* non-crystalline Ga$_{2}$O$_{3}$, Ga atom (bonded to 4 O; 1.57 Å from the defect) at an O vacancy holding one H (charge -1; as H on metal; the missing O was bonded to 3 Ga; nearest metals Ga at 1.3 Å, Ga at 1.6 Å, Ga at 2.6 Å, Ga at 3.5 Å and Ga at 3.5 Å): LAK on r²SCAN geometries (remark: such values missed their lab check; a learned potential made the glass; metals trap two of the electrons, and in HSE06 such forms are almost never as stable as charge +1) gallium-71 quadrupolar coupling C_Q 23.0 MHz
* non-crystalline InGaZnO$_{4}$, Ga atom (bonded to 4 O; 3.89 Å from the defect) at an O vacancy (charge 0; the missing O was bonded to 2 In and 1 Ga; nearest metals In at 1.9 Å, In at 1.9 Å, Ga at 3.0 Å, In at 3.1 Å and Ga at 3.5 Å): LAK on r²SCAN geometries (remark: such values missed their lab check; a learned potential made the glass) gallium-71 quadrupolar coupling C_Q 15.3 MHz
* Ga-Zn-O in the amorphous phase (Ga:Zn at. ratio 5:1), Ga atom (bonded to 5 O; 3.81 Å from the defect) at interstitial H (charge +1; as a hydroxyl; nearest metals Ga at 2.5 Å, Ga at 2.5 Å, Zn at 2.5 Å, Zn at 2.5 Å and Ga at 2.6 Å): r²SCAN (remark: such values missed their lab check; a learned potential made the glass; includes a lasting rearrangement of the glass; the sign means little, as η is near 1) gallium-71 quadrupolar coupling C_Q -9.3 MHz, quadrupole asymmetry parameter η 0.94
* amorphous In-Ga oxide (In:Ga = 1:2), Ga atom (bonded to 5 O at 1.84 to 2.10 Å), defect-free, quenched sample 1: r²SCAN (remark: such values missed their lab check; a learned potential made the glass) gallium-71 quadrupolar coupling C_Q -13.6 MHz, quadrupole asymmetry parameter η 0.58